Relaxed structures from a DFT study of interstitial Cu at the Cd core of the 30° Shockley partial in CdTe (F-43m)

They can include metastable forms and reference structures, such as a clean host or a free molecule. Learned potentials proposed many of the starting structures, and made any amorphous part.

The defect in the perfect supercell (Cd288CuTe288), relaxed in r2SCAN:
577
Lattice="24.0947 -22.7167 0 24.0947 22.7167 0 0 0 18.5481" pbc="T T T"
Te 24.09 -19.881 0
Cd 26.767 -18.936 0
Te 18.738 -16.087 0
Te 26.766 -16.095 0
Cd 29.44 -15.153 0
Cd 21.415 -15.142 0
Te 13.386 -12.3 0
Te 21.414 -12.303 0
Te 29.438 -12.31 0
Cd 16.062 -11.354 0
Cd 24.089 -11.358 0
Cd 32.105 -11.366 0
Cu 37.485 -9.473 -0.002
Te 16.063 -8.515 0
Te 24.091 -8.519 0
Te 32.103 -8.526 0
Cd 10.708 -7.57 0
Cd 18.739 -7.57 0
Cd 26.764 -7.571 0
Cd 34.729 -7.519 0
Te 10.708 -4.73 0
Te 18.74 -4.73 0
Te 26.769 -4.733 0
Te 34.802 -4.707 0
Te 42.815 -4.733 0
Cd 5.354 -3.786 0
Cd 13.385 -3.785 0
Cd 21.417 -3.787 0
Cd 29.439 -3.779 0
Cd 37.48 -3.762 0.001
Te 45.506 -0.952 0
Te 5.354 -0.945 0
Te 13.386 -0.943 0
Te 21.419 -0.948 0
Te 29.449 -0.944 0
Te 37.481 -0.933 0.001
Cd 8.032 0.001 0
Cd 16.062 0.001 0
Cd 24.096 -0.002 0
Cd 32.123 0.007 0
Cd 40.161 0.012 0
Te 8.033 2.844 0
Te 16.064 2.846 0
Te 24.099 2.837 0
Te 32.127 2.843 0
Te 40.157 2.847 0
Cd 10.709 3.789 0
Cd 18.746 3.775 0
Cd 26.776 3.785 0
Cd 34.803 3.793 0
Cd 42.836 3.792 0
Te 10.701 6.642 0
Te 18.75 6.62 0.001
Te 26.776 6.624 0
Te 34.804 6.63 0
Cd 13.386 7.521 0
Cd 21.432 7.562 0
Cd 29.453 7.572 0
Cd 37.481 7.578 0
Te 21.427 10.405 0
Te 29.452 10.411 0
Te 13.386 10.48 0.001
Cd 16.136 11.307 0.001
Cd 24.108 11.356 0
Cd 32.129 11.361 0
Te 15.997 14.175 0
Te 24.089 14.196 0.001
Te 32.126 14.2 0
Cd 26.771 15.144 0
Cd 18.787 15.161 0
Te 26.77 17.983 0
Cd 21.413 18.927 0
Cd 24.092 22.713 0
Cd 22.756 -18.928 2.319
Te 22.753 -16.09 2.319
Te 30.779 -16.097 2.319
Cd 17.401 -15.139 2.319
Cd 25.428 -15.146 2.319
Te 17.4 -12.301 2.319
Te 25.428 -12.306 2.319
Te 33.442 -12.315 2.319
Cd 12.048 -11.354 2.319
Cd 20.076 -11.355 2.319
Cd 28.101 -11.36 2.321
Te 12.047 -8.515 2.318
Te 20.078 -8.516 2.319
Te 28.104 -8.521 2.32
Te 36.174 -8.541 2.262
Cd 14.724 -7.569 2.319
Cd 22.754 -7.572 2.32
Cd 30.768 -7.561 2.321
Te 6.692 -4.731 2.318
Te 14.724 -4.729 2.318
Te 22.756 -4.733 2.319
Te 30.782 -4.728 2.319
Te 38.821 -4.707 2.319
Cd 9.37 -3.785 2.318
Cd 17.401 -3.784 2.318
Cd 25.43 -3.786 2.32
Cd 33.448 -3.77 2.322
Cd 41.508 -3.768 2.332
Te 1.335 -0.949 2.318
Te 9.37 -0.944 2.318
Te 17.402 -0.943 2.318
Te 25.435 -0.947 2.32
Te 33.465 -0.939 2.32
Te 41.498 -0.937 2.32
Cd 4.013 -0.004 2.318
Cd 12.047 0.001 2.318
Cd 20.081 -0.004 2.319
Cd 28.109 0.002 2.321
Cd 36.14 0.012 2.321
Cd 44.179 0.008 2.32
Te 4.011 2.836 2.319
Te 12.048 2.846 2.317
Te 20.083 2.837 2.32
Te 28.113 2.839 2.32
Te 36.142 2.846 2.319
Te 44.173 2.844 2.319
Cd 6.688 3.777 2.32
Cd 14.724 3.79 2.317
Cd 22.762 3.78 2.319
Cd 30.789 3.788 2.32
Cd 38.82 3.794 2.319
Te 14.729 6.643 2.324
Te 22.763 6.621 2.321
Te 30.79 6.626 2.319
Te 38.819 6.631 2.319
Cd 9.357 7.555 2.332
Cd 17.421 7.556 2.32
Cd 25.441 7.569 2.32
Cd 33.466 7.576 2.319
Te 17.416 10.402 2.337
Te 25.438 10.409 2.32
Te 33.466 10.415 2.319
Cd 20.101 11.345 2.32
Cd 28.117 11.358 2.319
Te 20.063 14.187 2.324
Te 28.109 14.197 2.318
Cd 22.752 15.143 2.317
Cd 30.787 15.146 2.318
Te 22.75 17.981 2.317
Cd 25.432 18.929 2.317
Cd 38.855 -7.519 2.38
Cd 12.01 11.308 2.379
Te 24.093 -19.876 4.637
Cd 26.77 -18.933 4.638
Te 18.739 -16.087 4.637
Te 26.767 -16.093 4.637
Cd 29.441 -15.151 4.64
Cd 21.415 -15.141 4.637
Te 13.386 -12.3 4.637
Te 21.415 -12.303 4.638
Te 29.441 -12.309 4.638
Cd 16.062 -11.354 4.637
Cd 24.09 -11.358 4.638
Te 16.063 -8.515 4.637
Te 24.094 -8.519 4.639
Te 32.131 -8.53 4.622
Cd 10.708 -7.57 4.637
Cd 18.739 -7.57 4.638
Cd 26.767 -7.571 4.642
Te 10.708 -4.73 4.636
Te 18.74 -4.73 4.637
Te 26.772 -4.733 4.639
Te 34.816 -4.734 4.622
Te 42.839 -4.727 4.642
Cd 5.353 -3.788 4.636
Cd 13.385 -3.785 4.636
Cd 21.417 -3.787 4.638
Cd 29.443 -3.782 4.643
Te 5.352 -0.948 4.637
Te 13.385 -0.943 4.636
Te 21.419 -0.947 4.638
Te 29.45 -0.946 4.639
Te 37.482 -0.936 4.638
Te 45.513 -0.943 4.638
Cd 0.003 0.002 4.638
Cd 8.029 -0.005 4.637
Cd 16.062 0.001 4.635
Cd 24.096 -0.002 4.639
Cd 32.124 0.005 4.643
Cd 40.161 0.012 4.64
Te 8.028 2.837 4.638
Te 16.063 2.845 4.633
Te 24.098 2.837 4.638
Te 32.128 2.841 4.639
Te 40.158 2.847 4.638
Cd 10.705 3.774 4.639
Cd 18.744 3.777 4.638
Cd 26.775 3.785 4.639
Cd 34.803 3.793 4.638
Cd 42.836 3.792 4.638
Te 10.705 6.619 4.642
Te 18.747 6.62 4.641
Te 26.776 6.624 4.638
Te 34.804 6.63 4.638
Cd 21.427 7.565 4.639
Cd 29.453 7.572 4.638
Cd 37.481 7.578 4.637
Te 21.425 10.407 4.641
Te 29.452 10.411 4.638
Cd 24.105 11.357 4.638
Cd 32.129 11.361 4.637
Te 24.09 14.197 4.633
Te 32.125 14.2 4.636
Cd 26.771 15.144 4.635
Te 26.769 17.983 4.636
Cd 21.427 18.938 4.64
Cd 32.112 -11.372 4.65
Cd 34.782 -7.557 4.679
Cd 37.489 -3.767 4.651
Cd 13.378 7.555 4.651
Te 13.397 10.402 4.655
Cd 16.073 11.351 4.65
Te 16.076 14.191 4.655
Cd 18.754 15.158 4.651
Cd 22.756 -18.928 6.956
Te 22.753 -16.089 6.956
Te 30.782 -16.096 6.956
Cd 17.401 -15.139 6.956
Cd 25.429 -15.145 6.956
Te 17.4 -12.301 6.956
Te 25.43 -12.305 6.956
Te 33.461 -12.313 6.959
Cd 12.047 -11.355 6.956
Cd 20.076 -11.355 6.956
Cd 28.103 -11.36 6.958
Te 12.046 -8.516 6.955
Te 20.079 -8.515 6.957
Te 28.12 -8.521 6.953
Te 36.157 -8.529 6.951
Cd 14.723 -7.57 6.955
Cd 22.756 -7.572 6.958
Cd 30.794 -7.574 6.953
Cd 38.829 -7.558 6.967
Te 6.691 -4.733 6.955
Te 14.723 -4.73 6.955
Te 22.757 -4.733 6.957
Te 30.795 -4.738 6.953
Te 38.826 -4.726 6.96
Cd 9.369 -3.788 6.955
Cd 17.4 -3.785 6.955
Cd 25.433 -3.787 6.959
Cd 33.469 -3.791 6.953
Cd 41.505 -3.773 6.962
Te 33.47 -0.954 6.954
Te 1.338 -0.946 6.956
Te 9.368 -0.948 6.956
Te 17.401 -0.944 6.953
Te 25.435 -0.948 6.957
Te 41.498 -0.939 6.957
Cd 4.016 -0.002 6.956
Cd 12.046 -0.006 6.956
Cd 20.079 -0.004 6.956
Cd 28.111 -0.001 6.959
Cd 36.141 0.009 6.958
Cd 44.178 0.007 6.957
Te 4.013 2.838 6.956
Te 12.047 2.836 6.956
Te 20.082 2.837 6.956
Te 28.113 2.838 6.957
Te 36.142 2.845 6.956
Te 44.173 2.844 6.956
Cd 6.689 3.779 6.957
Cd 14.725 3.776 6.957
Cd 22.759 3.782 6.956
Cd 30.79 3.786 6.959
Cd 38.819 3.794 6.956
Te 14.729 6.62 6.959
Te 22.761 6.622 6.957
Te 30.79 6.624 6.957
Te 38.819 6.631 6.956
Cd 9.362 7.56 6.961
Cd 17.407 7.563 6.958
Cd 25.439 7.57 6.956
Cd 33.466 7.576 6.956
Te 17.409 10.406 6.961
Te 25.437 10.41 6.956
Te 33.465 10.414 6.956
Cd 12.038 11.345 6.967
Cd 20.089 11.356 6.958
Cd 28.116 11.359 6.956
Te 20.086 14.196 6.959
Te 28.108 14.198 6.953
Cd 22.766 15.147 6.957
Cd 30.787 15.144 6.955
Te 22.759 17.985 6.956
Cd 25.438 18.932 6.956
Te 24.093 -19.876 9.274
Cd 26.769 -18.932 9.274
Te 18.739 -16.086 9.274
Te 26.767 -16.093 9.274
Cd 21.416 -15.141 9.274
Cd 29.442 -15.15 9.274
Te 13.385 -12.301 9.274
Te 21.415 -12.302 9.274
Te 29.445 -12.309 9.274
Cd 16.062 -11.354 9.274
Cd 24.091 -11.357 9.274
Cd 32.115 -11.362 9.274
Te 16.062 -8.515 9.274
Te 24.102 -8.518 9.274
Te 32.134 -8.523 9.274
Cd 10.707 -7.572 9.274
Cd 18.738 -7.569 9.274
Cd 26.778 -7.574 9.274
Cd 34.807 -7.574 9.274
Te 10.707 -4.732 9.274
Te 18.738 -4.729 9.274
Te 26.778 -4.735 9.274
Te 34.81 -4.738 9.274
Te 42.84 -4.73 9.274
Cd 5.356 -3.787 9.274
Cd 13.384 -3.788 9.274
Cd 21.416 -3.787 9.274
Cd 29.454 -3.79 9.274
Cd 37.48 -3.774 9.274
Te 29.454 -0.952 9.274
Te 5.353 -0.948 9.274
Te 13.385 -0.948 9.274
Te 21.418 -0.948 9.274
Te 37.483 -0.94 9.274
Te 45.513 -0.944 9.274
Cd 0.002 0.002 9.274
Cd 8.03 -0.005 9.274
Cd 16.063 -0.006 9.274
Cd 24.094 -0.002 9.274
Cd 32.13 -0.006 9.274
Cd 40.16 0.01 9.274
Te 8.029 2.836 9.274
Te 16.065 2.836 9.274
Te 24.097 2.837 9.274
Te 32.13 2.833 9.274
Te 40.158 2.846 9.274
Cd 10.706 3.776 9.274
Cd 18.743 3.779 9.274
Cd 26.774 3.785 9.274
Cd 34.802 3.791 9.274
Cd 42.836 3.793 9.274
Te 10.709 6.619 9.274
Te 18.745 6.621 9.275
Te 26.775 6.624 9.274
Te 34.804 6.629 9.274
Cd 13.384 7.561 9.274
Cd 21.424 7.567 9.274
Cd 29.452 7.573 9.274
Cd 37.48 7.577 9.274
Te 13.391 10.405 9.274
Te 21.423 10.408 9.274
Te 29.451 10.412 9.274
Cd 16.067 11.356 9.275
Cd 24.102 11.357 9.274
Cd 32.128 11.36 9.274
Te 16.071 14.196 9.274
Te 24.098 14.196 9.274
Te 32.123 14.199 9.274
Cd 26.777 15.144 9.274
Cd 18.75 15.15 9.274
Te 26.772 17.983 9.274
Cd 21.425 18.936 9.274
Cd 22.756 -18.928 11.593
Te 22.753 -16.089 11.593
Te 30.782 -16.096 11.592
Cd 17.401 -15.139 11.593
Cd 25.429 -15.145 11.592
Te 17.4 -12.301 11.593
Te 25.43 -12.305 11.592
Te 33.461 -12.314 11.589
Cd 12.047 -11.355 11.593
Cd 20.076 -11.355 11.592
Cd 28.102 -11.36 11.59
Te 12.045 -8.516 11.593
Te 20.079 -8.516 11.592
Te 28.119 -8.521 11.595
Te 36.157 -8.53 11.597
Cd 14.723 -7.57 11.593
Cd 22.756 -7.572 11.59
Cd 30.794 -7.574 11.595
Cd 38.828 -7.557 11.581
Te 6.691 -4.733 11.594
Te 14.723 -4.73 11.594
Te 22.757 -4.733 11.592
Te 30.795 -4.738 11.596
Te 38.825 -4.726 11.589
Cd 9.368 -3.789 11.593
Cd 17.4 -3.785 11.594
Cd 25.433 -3.787 11.59
Cd 33.469 -3.791 11.595
Cd 41.505 -3.773 11.587
Te 33.47 -0.954 11.595
Te 1.338 -0.947 11.593
Te 9.368 -0.948 11.593
Te 17.4 -0.944 11.595
Te 25.435 -0.948 11.592
Te 41.498 -0.939 11.592
Cd 4.016 -0.002 11.593
Cd 12.046 -0.006 11.593
Cd 20.079 -0.004 11.593
Cd 28.111 -0.001 11.59
Cd 36.141 0.009 11.59
Cd 44.178 0.007 11.592
Te 4.013 2.838 11.593
Te 12.047 2.836 11.592
Te 20.081 2.837 11.592
Te 28.113 2.837 11.592
Te 36.142 2.844 11.592
Te 44.173 2.844 11.593
Cd 6.689 3.779 11.592
Cd 14.725 3.776 11.592
Cd 22.759 3.782 11.593
Cd 30.789 3.786 11.59
Cd 38.819 3.794 11.592
Te 14.729 6.62 11.59
Te 22.761 6.622 11.592
Te 30.79 6.624 11.592
Te 38.818 6.631 11.593
Cd 9.361 7.56 11.587
Cd 17.406 7.563 11.591
Cd 25.439 7.57 11.593
Cd 33.466 7.576 11.592
Te 17.409 10.406 11.589
Te 25.437 10.41 11.592
Te 33.465 10.414 11.593
Cd 12.037 11.344 11.581
Cd 20.089 11.356 11.591
Cd 28.115 11.358 11.593
Te 20.086 14.196 11.59
Te 28.108 14.197 11.595
Cd 22.766 15.147 11.592
Cd 30.787 15.144 11.594
Te 22.759 17.984 11.592
Cd 25.438 18.932 11.592
Te 24.092 -19.877 13.911
Cd 26.769 -18.933 13.911
Te 18.739 -16.087 13.911
Te 26.767 -16.093 13.911
Cd 29.441 -15.151 13.909
Cd 21.415 -15.142 13.911
Te 13.385 -12.301 13.911
Te 21.415 -12.303 13.911
Te 29.441 -12.31 13.91
Cd 16.062 -11.354 13.911
Cd 24.09 -11.358 13.911
Cd 32.112 -11.372 13.898
Te 16.062 -8.515 13.911
Te 24.094 -8.519 13.91
Te 32.13 -8.53 13.926
Cd 10.708 -7.571 13.912
Cd 18.739 -7.57 13.91
Cd 26.767 -7.572 13.906
Cd 34.781 -7.558 13.868
Te 10.707 -4.731 13.912
Te 18.74 -4.73 13.911
Te 26.771 -4.734 13.91
Te 34.815 -4.734 13.927
Te 42.839 -4.727 13.907
Cd 5.353 -3.788 13.912
Cd 13.384 -3.785 13.912
Cd 21.417 -3.788 13.91
Cd 29.443 -3.782 13.905
Cd 37.488 -3.767 13.898
Te 5.351 -0.948 13.912
Te 13.385 -0.944 13.913
Te 21.419 -0.948 13.911
Te 29.45 -0.946 13.91
Te 37.482 -0.936 13.91
Te 45.512 -0.944 13.911
Cd 0.002 0.002 13.911
Cd 8.029 -0.005 13.911
Cd 16.062 0.001 13.914
Cd 24.096 -0.003 13.91
Cd 32.124 0.004 13.906
Cd 40.161 0.011 13.908
Te 8.028 2.836 13.911
Te 16.062 2.845 13.915
Te 24.098 2.837 13.91
Te 32.128 2.841 13.91
Te 40.157 2.846 13.911
Cd 10.705 3.773 13.909
Cd 18.744 3.777 13.911
Cd 26.775 3.784 13.91
Cd 34.803 3.792 13.91
Cd 42.836 3.792 13.911
Te 10.704 6.619 13.907
Te 18.747 6.62 13.908
Te 26.776 6.623 13.91
Te 34.804 6.629 13.911
Cd 13.378 7.555 13.898
Cd 21.427 7.565 13.91
Cd 29.453 7.572 13.91
Cd 37.48 7.578 13.911
Te 13.397 10.402 13.893
Te 21.425 10.407 13.908
Te 29.451 10.411 13.911
Cd 16.073 11.351 13.899
Cd 24.105 11.357 13.911
Cd 32.128 11.36 13.911
Te 16.076 14.191 13.893
Te 24.089 14.196 13.915
Te 32.125 14.199 13.912
Cd 26.771 15.144 13.914
Cd 18.753 15.157 13.897
Te 26.769 17.983 13.913
Cd 21.427 18.937 13.909
Cd 22.756 -18.929 16.23
Te 22.753 -16.09 16.23
Te 30.779 -16.097 16.229
Cd 17.401 -15.139 16.23
Cd 25.428 -15.146 16.23
Te 17.4 -12.301 16.23
Te 25.428 -12.306 16.23
Te 33.442 -12.316 16.23
Cd 12.048 -11.354 16.23
Cd 20.076 -11.355 16.23
Cd 28.1 -11.36 16.228
Te 12.047 -8.515 16.23
Te 20.078 -8.516 16.229
Te 28.103 -8.521 16.229
Cd 14.724 -7.57 16.23
Cd 22.754 -7.572 16.228
Cd 30.767 -7.561 16.227
Cd 38.855 -7.518 16.168
Te 6.692 -4.732 16.23
Te 14.724 -4.729 16.23
Te 22.756 -4.733 16.229
Te 30.782 -4.729 16.23
Te 38.82 -4.706 16.23
Cd 9.369 -3.785 16.23
Cd 17.401 -3.785 16.23
Cd 25.43 -3.786 16.228
Cd 33.448 -3.77 16.227
Cd 41.507 -3.768 16.216
Te 1.335 -0.949 16.23
Te 9.37 -0.944 16.23
Te 17.402 -0.943 16.231
Te 25.435 -0.948 16.229
Te 33.465 -0.939 16.229
Te 41.498 -0.937 16.229
Cd 4.013 -0.004 16.23
Cd 12.046 0.001 16.231
Cd 20.081 -0.005 16.23
Cd 28.109 0.001 16.228
Cd 36.14 0.011 16.228
Cd 44.179 0.007 16.229
Te 4.011 2.836 16.23
Te 12.047 2.846 16.231
Te 20.083 2.837 16.229
Te 28.113 2.839 16.229
Te 36.142 2.846 16.23
Te 44.172 2.843 16.23
Cd 6.687 3.777 16.229
Cd 14.723 3.789 16.232
Cd 22.762 3.78 16.229
Cd 30.789 3.788 16.229
Cd 38.819 3.794 16.229
Te 14.729 6.643 16.225
Te 22.763 6.621 16.228
Te 30.79 6.626 16.229
Te 38.818 6.631 16.23
Cd 9.357 7.555 16.217
Cd 17.421 7.555 16.229
Cd 25.441 7.569 16.229
Cd 33.466 7.576 16.23
Te 17.416 10.401 16.212
Te 25.438 10.409 16.229
Te 33.466 10.414 16.23
Cd 12.01 11.307 16.169
Cd 20.101 11.345 16.229
Cd 28.116 11.358 16.23
Te 20.064 14.187 16.225
Te 28.109 14.197 16.231
Cd 22.753 15.143 16.232
Cd 30.787 15.145 16.23
Te 22.749 17.981 16.231
Cd 25.431 18.928 16.231
Te 36.175 -8.541 16.288
